{"compound": "MgHg3S2Te2", "space_group": "No. 160", "method": "PBEsol+D3(BJ)", "volume [Å^3/atom]": 28.5}
{"compound": "Cd6SeTe5", "space_group": "No. 115", "method": "PBEsol", "volume [Å^3/atom]": 33.1}